Computed values

| crystal | space group | case | functional | atomisation energy per atom [eV atom⁻¹] |
|---|---|---|---|---|
| tetragonal TlS | I4/mcm | - | r2SCAN+rVV10 | 3.04 |
| L12 YbIn$_{3}$ | - | - | r2SCAN | 2.79 |
| Pb$_{2}$NbO$_{2}$(SeO$_{3}$)$_{2}$Cl | P2$_{1}$ | - | r2SCAN | 4.51 |
| powellite (CaMoO$_{4}$) | - | geometry: r2SCAN | AFQMC | 5.88 |